Simulation summary

1. α-cristobalite SiO₂(101) slab terminated by 4.9 single Si–OH groups per nm² of surface, etch step (*O)3SiF + HF(g) → (*O)2SiF2 + *OH (HF breaking the Si-O back bond; biaxially strained by +2%), periodic slab with a lateral area of 1.70 nm²: HSE06-D3(BJ)//r2SCAN+rVV10 calculated gap of the thin slab with its surface states (before the step) 7.63 eV, highest occupied level of the slab (before the step, relative to vacuum) -9.05 eV, lowest unoccupied level of the slab (before the step, relative to vacuum) -1.42 eV, calculated gap of the thin slab with its surface states (at the transition state) 7.56 eV, calculated gap of the thin slab with its surface states (with the products adsorbed) 7.53 eV
2. β-Si₃N₄(0001) functionalized with 6.0 NH₂ and 6.0 NH per square nanometer, reaction NH2* + H2O2 → OOH* + NH3 (surface group's replacement), periodic cell with a 1.50 nm² cross section: HSE06-D3(BJ)//r2SCAN+rVV10 calculated gap of the thin slab with its surface states (before the step) 4.14 eV, highest occupied level of the slab (before the step, relative to vacuum) -4.86 eV, lowest unoccupied level of the slab (before the step, relative to vacuum) -0.72 eV, calculated gap of the thin slab with its surface states (after the step, with any gaseous product gone) 4.08 eV, highest occupied level of the slab (after the step, with any gaseous product gone, relative to vacuum) -4.90 eV, lowest unoccupied level of the slab (after the step, with any gaseous product gone, relative to vacuum) -0.82 eV